DFT results

TiN(100) (bare) vs. a-Si3N4 (NH2: 4.3 nm⁻², NH: 4.3 nm⁻²), initial uptake of RuO4 after the inhibitor pyridine (100 Pa; a layer with a one-molecule gap in each cell wherever it stays), precursor at 10 Pa by transition-state theory on rev-vdW-DF2//r2SCAN+rVV10 (no better than guessing on published processes) (remark: this method missed its lab check on sticking probabilities; first steps on ideal surfaces, not a film's selectivity; one patch of a glass that a learned potential made; the limits are for a further step that takes 1 s or no time; the slab has a lower form; this approach missed its lab check on selectivity; uptake on TiN(100) may be too high) => lower limit of log10 of the uptake rate on TiN(100) over that on Si3N4 (350 °C) 7.8, upper limit of log10 of the uptake rate on TiN(100) over that on Si3N4 (350 °C) 10.1